First-principles data

Ru (ruthenium) in P63/mmc, interstitial Ar diffusion
functional: PBEsol on rescaled r2SCAN geometries
remark: not checked against measurements; the small cell strains the interstitial, raising its energy; the small cell strains the saddle, raising its energy
Em in the (001) plane (w/o ZPE): 0.90 eV
activation energy for migration in the (001) plane including r2SCAN zero-point energy: 0.88 eV

WSi2 in I4/mmm, H migration by the interstitial mechanism
functional: RPBE on rescaled r2SCAN geometries
remark: not checked against measurements
Em in the (001) plane (w/o ZPE): 0.31 eV
activation energy for migration in the (001) plane including r2SCAN zero-point energy: 0.32 eV